Calculated properties

formula, symmetry, theory, heat of formation [eV per atom], experimental value
"spinel cobalt(II,III) sulfide", -, r2SCAN+rVV10, -0.56, formation enthalpy -358.99 kJ/mol (298 K)
B2 YCd, -, r2SCAN, -0.40, -
CaGeSe2, No. 166, r2SCAN+rVV10, -1.18, -
pyrochlore yttrium hafnate, No. 227, PBE0, -3.69, -